Crystal  Space group  Functional  Share of electron resistivity from LA and TA phonon scattering (nearest 5%) [%]  Electron momentum relaxation time [fs]  Electron mobility μe along the most favorable axis, from full electron–phonon matrix elements [cm2/V·s]  Magnitude of the Seebeck coefficient at an electron concentration of 10¹⁸ cm⁻³ in that model [μV/K]  n-type density-of-states effective mass from HSE06 bands [m_0]  in-plane (basal) mobility of electrons in a uniaxial crystal [cm2/V·s]
NaPrO2  I41/amd  PBEsol, with HSE06's band energies  0.00  21  88  330  0.41  88
ErZnAsO  P4/nmm  PBEsol, with HSE06's band energies  5  25  180  330  0.35  180